First-principles data

Q: What does PBEsol give for the TbTi2Ga4(101) surface (I4/mmm, no. 139) (12.6 Å film)?
A: The magnetic moment per atom is 0.91 μB/atom.

Task: estimate the r2SCAN result for the Fe5Ga(100) surface (C2/m, no. 12) (10.4 Å film).
Answer: magnetic moment per atom 2.23 μB/atom

Task: estimate the r2SCAN result for the K2VBr6(001) surface (C2/m, no. 12) (17.8 Å film).
Answer: magnetic moment per atom 0.11 μB/atom

Task: estimate the optPBE-vdW result for the V4SbSe8(001) surface (F-43m, no. 216) (10.2 Å film).
Answer: magnetic moment per atom 0.56 μB/atom